Computed values

Compound	System	Functional	Remark	BE (positive if bound) vs. 2 separate interstitial H 5.0 Å into a-InGaZnO4, EF at the a-InGaZnO4 gap centre [eV]
V_O–2H complex near the a-SiO2/a-InGaZnO4 interface in model 2	d_int = 6.6 Å (in a-InGaZnO4, from interface #1)	r²SCAN	one site in one model; a nearby site is lower; a lower state of another sort isn't counted; a lower structure may be missing; the passivant doesn't stay bonded at the defect; binding against interstitial H probably comes from the glass's unlike sites, not an attraction; includes a wider rearrangement of the stack; an unsure charge correction; not checked against measurements	3.15